DFT results

| compound | symmetry | functional | Debye characteristic temperature from elastic data [K] |
|---|---|---|---|
| KLiCdO2 | C2/m | DFT (PBEsol) | 295.2 |
| Zr<sub>2</sub>PdSi<sub>2</sub> | Immm | DFT (PBEsol) | 490.3 |
| Ti2Pt2GeSi | R3m | DFT (PBEsol) | 347.9 |
| Pt<sub>2</sub>PdAl | Fmmm | DFT (PBEsol) | 298.3 |
| Sc2PSe | P4/mmm | DFT (PBEsol) | 473.3 |
| ScCuZnAl | F-43m | DFT (PBEsol) | 413.3 |
| Al<sub>5</sub>N<sub>3</sub>O<sub>3</sub> | Pmm2 | DFT (PBEsol) | 672.1 |
| RbTlS2 | P-6m2 | DFT (PBEsol) | 140.4 |